First-principles data

crystal & space group & system & method & remark & result \\
\hline
bare cubic TaN(100), distorted & - & C atom (bonded to 3 H and N; one of 4 alike) of intact adsorbed Hf(NEtMe)4, coverage 0.65 per nm² & PBEsol ΔSCF on r²SCAN+rVV10 geometries & not checked against measurements; the thin slab distorts; the surface is metastable, as it has a lower form; the slab is probably too thin, so it may be 0.4 eV off; the hole is probably overscreened in this small cell & core-level C 1s binding-energy shift (relative to C bonded to 3 H and N in gaseous Hf(NEtMe)4, a mean over 4 such atoms, after adding the adsorbate-free surface's work function) -1.22 eV \\
WSi$_2$ & I4/mmm, No. 139 & F bound to the W vacancy, nearest neighbors of F: 1 Si & r2SCAN meta-GGA & - & q$_{Bader}$(F) -0.94 e; V$_{Bader}$(F) 9.9 Å^3 \\
clean (-111)-oriented monoclinic HfO$_2$ surface & - & intact adsorbed MeSH, surface concentration Γ = 0.76 nm⁻² & r²SCAN on r²SCAN+rVV10 geometries & at best metastable, as a reacted form is lower & vacuum-level shift upon adsorption (vs. the adsorbate-free surface) -0.30 eV \\
the gas-phase dissociative ionization e⁻ + W(CO)4(thf) → W(CO)3(thf) + CO⁺ + 2 e⁻ & - & thf: tetrahydrofuran & r²SCAN-D4//ωB97X-D3(BJ) & not checked against measurements & 0 K thermochemical threshold energy 15.93 eV \\